First-principles data

Task: estimate the HSE06 result for substitutional V at the W site in freestanding monolayer 2H-WS₂ under 4% biaxial tensile strain (remark: such values missed their lab check).
Answer: transition level above valence band (0/-1) 0.72 eV, transition level below conduction band (0/-1) 0.66 eV and transition level relative to the vacuum level (0/-1) -5.17 eV

Q: What does DD-r2SCAN give for a S-on-O substitution (S_O) in α-quartz SiO₂ (net spin 0 μB at charge +2 and 1 μB at charge +1) (remark: it has rearranged away from the named sites; the same atoms are lower as another defect)?
A: The transition level above valence band (+2/+1) is 1.46 eV and the transition level below conduction band (+2/+1) is 9.12 eV.

Q: What does HSE06 give for N_O in amorphous In-Ga-Zn-O (In:Ga:Zn = 4:2:3) (at an O site originally bonded to Ga at 1.83 Å, Zn at 2.03 Å, In at 2.18 Å) (remark: a learned potential made the glass; not checked against measurements, and a related check on crystals missed; one site in one model)?
A: The transition level above valence band (+1/-1) is 1.63 eV.

Task: estimate the r2SCAN with HSE06 band edges + a hydrogenic model with r2SCAN's band mass result for Sb on Si's site in diamond cubic Si (Fd-3m) (remark: this method missed its lab check).
Answer: transition level above valence band (+1/0) 1.11 eV and transition level below conduction band (+1/0) 0.03 eV
In experiments on Si (Fd-3m), the defect level above the valence band is 1.07 eV (for Sb, donor) and the defect level below the conduction band is 39 meV (for Sb, donor ground state).

Task: estimate the HISS result for interstitial Ru in monoclinic HfO2 (P21/c) (net spin 2 μB at charge +4 and 1 μB at charge +3) (remark: an unsure charge correction; this method missed its lab check).
Answer: transition level above valence band (+4/+3) 1.30 eV and transition level below conduction band (+4/+3) 5.28 eV

Task: estimate the r2SCAN+rVV10 + SOC result for substitutional NH₂ on the S site in a freestanding 2H-MoS₂ monolayer (remark: such values missed their lab check).
Answer: transition level above valence band (+1/0) 0.60 eV, transition level below conduction band (+1/0) 1.13 eV, transition level relative to the vacuum level (+1/0) -5.52 eV, transition level above valence band (0/-1) 1.89 eV, transition level below conduction band (0/-1) -0.16 eV and transition level relative to the vacuum level (0/-1) -4.24 eV

Task: estimate the HSE06 result for C-doped puckered GeSe monolayer, C on the Se sublattice, free-standing (remark: the carrier is lower when delocalised; such values missed their lab check).
Answer: transition level above valence band (+1/0) -0.22 eV, transition level below conduction band (+1/0) 2.13 eV and transition level relative to the vacuum level (+1/0) -5.34 eV

Task: estimate the DD-r2SCAN result for a complex of a Ga-site vacancy and a Sc-on-Ga substitution (V_Ga–Sc_Ga) in GaN (net spin 2 μB at charge -1 and 1 μB at charge -2).
Answer: transition level above valence band (-1/-2) 2.10 eV and transition level below conduction band (-1/-2) 1.59 eV

Q: What does HSE06 give for nitrogen incorporated in place of oxygen in the amorphous InGaZnO₄ network (at an O site originally bonded to Ga at 1.89 Å, Ga at 1.89 Å, In at 2.20 Å) (remark: a learned potential made the glass; not checked against measurements, and a related check on crystals missed; one site in one model)?
A: The transition level above valence band (+1/-1) is 1.75 eV.

Q: What does HSE06 give for a Co-on-Si substitution (Co_Si) in 3C-SiC (in its lowest form at each charge) (remark: not checked against measurements)?
A: The transition level above valence band (+1/0) is 0.98 eV, the pressure coefficient of the transition level's height above the valence band (+1/0) is 12 meV/GPa and the pressure coefficient of the transition level's depth below the conduction band (+1/0) is -14 meV/GPa.

Q: What does r2SCAN give for a Ga-site vacancy (V_Ga) in CuAu-I ordered In₀.₅Ga₀.₅As (an ordered alloy, in its lowest form at each charge) (remark: the spin is unsure; not checked against measurements)?
A: The transition level above valence band (-1/-2) is 0.22 eV, the pressure coefficient of the transition level's height above the valence band (-1/-2) is -1 meV/GPa and the pressure coefficient of the transition level's depth below the conduction band (-1/-2) is 98 meV/GPa.

Q: What does dielectric-dependent range-separated hybrid r2SCAN give for Ni-for-Mo substitution in a freestanding 2H-phase MoSe₂ monolayer (remark: such values missed their lab check)?
A: The transition level above valence band (+1/0) is 0.50 eV, the transition level below conduction band (+1/0) is 1.93 eV, the transition level relative to the vacuum level (+1/0) is -5.48 eV, the transition level above valence band (0/-1) is 1.59 eV, the transition level below conduction band (0/-1) is 0.85 eV and the transition level relative to the vacuum level (0/-1) is -4.40 eV.

Task: estimate the HSE06 result for interstitial B (Bᵢ) in zircon-type HfSiO₄ (remark: a lower state may be missing; a charge may not be stable; the host's gap may be too narrow; this method missed its lab check).
Answer: transition level above valence band (-1/-2) 5.87 eV, transition level below conduction band (-1/-2) 1.35 eV, transition level above valence band (-2/-3) 5.90 eV and transition level below conduction band (-2/-3) 1.32 eV

Task: estimate the DD-PBE0 on r2SCAN geometries result for a single Ni atom inserted into an amorphous SiN:H network with 20 at.% H (mean over cells' lowest sites) (remark: not checked against measurements; the glass is a bond-switching model; the guest binds to a flaw of the glass in some cells; charge or spin leaves the guest in some cells).
Answer: transition level above valence band (+3/+2) 0.08 eV

Task: estimate the rev-vdW-DF2 result for substitutional Ti on the N site (Ti_N) in freestanding monolayer h-BN (remark: the same atoms are lower as another defect; such values missed their lab check).
Answer: transition level above valence band (+2/+1) -1.52 eV, transition level relative to the vacuum level (+2/+1) -7.50 eV, transition level above valence band (+1/0) 0.85 eV, transition level relative to the vacuum level (+1/0) -5.12 eV, transition level above valence band (0/-1) 3.39 eV and transition level relative to the vacuum level (0/-1) -2.59 eV

Task: estimate the DD-r2SCAN result for a complex of a Ga-site vacancy and a F-on-O substitution (V_Ga–F_O) in β-Ga₂O₃ (C2/m) (in its lowest form at each charge) (remark: not checked against measurements).
Answer: transition level above valence band (0/-1) 1.85 eV, pressure coefficient of the transition level's height above the valence band (0/-1) -14 meV/GPa and pressure coefficient of the transition level's depth below the conduction band (0/-1) 59 meV/GPa